1. alpha-Al<sub>2</sub>O<sub>3</sub>, substitutional C impurity at the O site adjacent to a substitutional Ga impurity at the Al site, charge +3, spin 1/2, about C1 symmetry, nucleus: O with 3 Al at 1.84 to 1.96 Å and 1 Ga at 1.91 Å, 2.58 Å from the atom with the most spin: HSE06 hybrid DFT oxygen-17 hyperfine interaction tensor eigenvalue closest to zero -8.32 MHz, intermediate-magnitude principal value of the ¹⁷O hyperfine tensor -8.49 MHz, principal component of A(¹⁷O) with the largest absolute value -34.7 MHz, core-polarization contribution to the ¹⁷O isotropic hyperfine coupling constant 6.93 MHz